Nb₂SC MAX phase (space group P6₃/mmc) by WC => density of states within about 0.4 eV of the Fermi level 0.440 states/eV per atom